- alpha-Al2O3 in R-3c, Pt on Al's site, charge +2, spin 1/2, about C1 symmetry, nucleus: Pt with 6 O at 1.90 to 1.98 Å, part of the defect and with the most spin: PBEsol on HSE06 geometries (remark: transition-metal guests' couplings missed their lab check; the orbital term is left out, and may be large) anisotropic ¹⁹⁵Pt hyperfine coupling constant b (A∥ = a + 2b) -143 MHz